DFT results

[r2SCAN+rVV10] initially bare β-Si3N4(10-10), after replacing 0.8 N per nm² by 3 Br each, 1.32 nm² cell (remark: a rebuilt layer, which a real surface needn't reach; from a provisional projection): ⟨ICOHP⟩ of Br–Si bonds, added Br bound to 1 Si = -7.05 eV, mean ICOBI per Br–Si bond, added Br with 1 Si neighbors = 0.92